Crystal & Space group & Case & Theory & Remark & Result \\
\hline
tetragonal Cu4BP & P4/mmm, no. 123 & - & SevenNet-l3i5 (machine-learned potential) & without LO-TO splitting & highest-frequency Γ mode without LO–TO splitting 506 1/cm \\
monoclinic Sn3Si4C3 & Cm, no. 8 & - & AM05 & - & mean atomic volume 16.3 A^3/atom \\
ZnAl4P4S & R3m & on the lattice of ZnGa4P4S & HSE06 hybrid DFT & - & theoretical band gap Eg 2.30 eV \\
tetragonal ZrO2 & - & applied [100]–[001] shear of +4.5% & vdW-DF2 & - & strain energy per atom 0.639 meV atom⁻¹; shearing stress 0.367 GPa \\
orthorhombic TaNb3CN & Imm2, no. 44 & - & r2SCAN meta-GGA & - & density 9.651 g/cc; avg. NN distance rNN 2.101 Å; lattice parameter a 4.372 Å; lattice parameter b 4.433 Å; cell parameter along the c axis 8.624 Å; average Nb-site bond length (3 nearest neighbors) 2.176 Å \\
tetragonal NaAgZnSiTe4 & I-4, no. 82 & - & HSE06 hybrid DFT & doubtful & mh* (harmonic average over directions) 0.334 m0 \\
orthorhombic In2Al2NSb3 & Pmm2, no. 25 & - & AM05 & - & density of states within about 0.4 eV of the Fermi energy 0.185 states/eV per atom \\
trigonal SrMgAl2Ge2 & P-3m1, no. 164 & - & MS0 & doubtful: it includes the strain energy of another functional's geometry & E_form -0.28 eV per atom \\
tetragonal AgCuCdSiSe4 & I-4, no. 82 & - & SCAN0 & - & theoretical band gap Eg 2.30 eV \\
orthorhombic HfPbO4 & Cmmm, no. 65 & in the unit cell of HfSnO4 & r2SCAN meta-GGA & - & avg. NN distance rNN 2.046 Å; average Pb-site bond length (6 nearest neighbors) 2.112 Å \\
trigonal SrRuTeO6 & P312, no. 149 & ε_[0001] = -1.6%, uniaxial & HSEsol & - & theoretical band gap Eg 1.78 eV \\
tetragonal YAu4CuGa2 & P4/mmm, no. 123 & - & DFT (PBEsol) & - & mean atomic volume 17.3 A^3/atom \\